Simulation summary

At the r2SCAN level, AgAl (Pmmn, No. 59) shows an imaginary part of the dielectric constant due to interband transitions at 0.5 eV of 41, an imaginary part of the dielectric constant due to interband transitions at 0.75 eV of 37, an imaginary part of the dielectric constant due to interband transitions at 1 eV of 51, an imaginary part of the dielectric constant due to interband transitions at 1.25 eV of 56, an imaginary part of the dielectric constant due to interband transitions at 1.5 eV of 47 and an imaginary part of the dielectric constant due to interband transitions at 2 eV of 31.
At the r2SCAN level, Sc5AuZn4 (P4/mmm, No. 123) shows an imaginary part of the dielectric constant due to interband transitions at 0.5 eV of 35, an imaginary part of the dielectric constant due to interband transitions at 0.75 eV of 19, an imaginary part of the dielectric constant due to interband transitions at 1 eV of 12, an imaginary part of the dielectric constant due to interband transitions at 1.25 eV of 15, an imaginary part of the dielectric constant due to interband transitions at 1.5 eV of 20 and an imaginary part of the dielectric constant due to interband transitions at 2 eV of 14.
According to r2SCAN, CaPdPtGa5 (Imm2, No. 44) has an imaginary part of the dielectric constant due to interband transitions at 0.5 eV of 44, an imaginary part of the dielectric constant due to interband transitions at 0.75 eV of 39, an imaginary part of the dielectric constant due to interband transitions at 1 eV of 41, an imaginary part of the dielectric constant due to interband transitions at 1.25 eV of 36, an imaginary part of the dielectric constant due to interband transitions at 1.5 eV of 36 and an imaginary part of the dielectric constant due to interband transitions at 2 eV of 24.
At the r2SCAN level, CuZnAl (Pnma, No. 62) shows an imaginary part of the dielectric constant due to interband transitions at 3 eV of 17 and an imaginary part of the dielectric constant due to interband transitions at 5 eV of 5.0.
At the r2SCAN level, Sr2NiAgAs4 (Amm2, No. 38) shows an imaginary part of the dielectric constant due to interband transitions at 3 eV of 8.3 and an imaginary part of the dielectric constant due to interband transitions at 5 eV of 7.6.
According to r2SCAN, Mg4Ir7P6 (Im-3m, No. 229) has an imaginary part of the dielectric constant due to interband transitions at 0.5 eV of 21, an imaginary part of the dielectric constant due to interband transitions at 0.75 eV of 12, an imaginary part of the dielectric constant due to interband transitions at 1 eV of 13, an imaginary part of the dielectric constant due to interband transitions at 1.25 eV of 13, an imaginary part of the dielectric constant due to interband transitions at 1.5 eV of 13 and an imaginary part of the dielectric constant due to interband transitions at 2 eV of 19.
At the r2SCAN level, YZrAs2 (P4/mmm, No. 123) shows an imaginary part of the dielectric constant due to interband transitions at 3 eV of 11 and an imaginary part of the dielectric constant due to interband transitions at 5 eV of 7.7.
At the r2SCAN level, TaGeSi (P4/nmm, No. 129) shows an imaginary part of the dielectric constant due to interband transitions at 0.5 eV of 35, an imaginary part of the dielectric constant due to interband transitions at 0.75 eV of 18, an imaginary part of the dielectric constant due to interband transitions at 1 eV of 19, an imaginary part of the dielectric constant due to interband transitions at 1.25 eV of 16, an imaginary part of the dielectric constant due to interband transitions at 1.5 eV of 13 and an imaginary part of the dielectric constant due to interband transitions at 2 eV of 11.